First-principles data

Calculations on MnCoSb2As2 (Pm, no. 6) (under 12 GPa) with PBE yield an electronic DOS in a window of about ±0.2 eV centered on the Fermi energy of 0.555 states/eV per atom, an electron spin polarization in an energy window around EF of -52.52 % and a maximum local spin moment of 0.798 Bohr magnetons.
With PBEsol, we obtain for IrCo2 (P-3m1) (-2.4% uniaxial strain along [0001]) (remark: not the ground state) a net magnetization of 1.08 μB/atom.